First-principles data

crystal & space group & method & volume [Å³ per atom] \\
\hline
orthorhombic AlGa$_2$InO$_6$ & Pna2$_1$ & HSE & 10.7 \\